r2SCAN+U gives AgMn3B4O12 (R32, #155) a logarithmic volume derivative of the magnetic moment of 0.67 and a bulk modulus of 151 GPa.
When CuZr (amorphous) is measured, the bulk modulus is 121.5 GPa (ultrasonic velocity). r2SCAN meta-GGA predicts that CuZr (Cm, #8) has a logarithmic volume derivative of the magnetic moment of 11.0 and a bulk modulus of 124 GPa.
r2SCAN meta-GGA gives Sn4V6Hf (R-3m, #166) a logarithmic volume derivative of the magnetic moment of 7.57 and a bulk modulus of 116 GPa.
r2SCAN meta-GGA gives Co2MgSi (P4/mmm, #123) a logarithmic volume derivative of the magnetic moment of 3.32 and a bulk modulus of 136 GPa.